Simulation summary

[vdW-DF2] Li₂AgAuP₄ in P1, #1: V/N = 20.0 Å3/atom
[PET-MAD-S 1.6 (machine-learned potential)] RuTi₄Al₅ in P4/mmm, #123: heat of formation = -0.49 eV atom⁻¹
[MS-PBEl] PdAlSn in R3m, #160, on the lattice of PdInSn: DOS within ~0.2 eV of EF = 0.478 states/eV per atom, mean carrier speed at the Fermi energy = 7.045 10⁵ m/s
[PBEsol+SOC] TaNbCo4 in P-3m1: calculated Eg = 0.00 eV